Calculated properties

Compound; Space group; Theory; Calculated electronic band gap [eV]
HgMoTe2; P63/mmc; r2SCAN+rVV10; 0.79
monoclinic AgHgVO₄; P2₁/c, #14; hybrid DFT (HSE06); 2.55